crystal & symmetry & theory & remark & result \\
\hline
MnTl2F4 & I4/mmm, #139 & DFT (r2SCAN) & doubtful: the cell is unstable against strain in DFT & elastic constant C11 85.61 GPa; elastic constant C12 34.18 GPa; elastic constant C13 36.13 GPa; elastic constant C33 79.95 GPa; elastic constant C44 -14.94 GPa \\
SrSiCl6 & Fm-3m, #225 & PET-MAD-S 1.6 (machine-learned potential) & - & elastic constant C11 69.09 GPa; elastic constant C12 6.31 GPa; elastic constant C44 0.18 GPa \\
PbLi8 & I4/mmm, #139 & PET-OMat-S (machine-learned potential) & - & elastic constant C11 42.31 GPa; elastic constant C12 -0.35 GPa; elastic constant C13 9.31 GPa; elastic constant C33 38.49 GPa; elastic constant C44 10.70 GPa \\
Zr4NO & I41md, #109 & MACE-MPA-0 (machine-learned potential) & - & elastic constant C11 287.5 GPa; elastic constant C12 125.6 GPa; elastic constant C13 116.9 GPa; elastic constant C33 274.2 GPa; elastic constant C44 89.56 GPa \\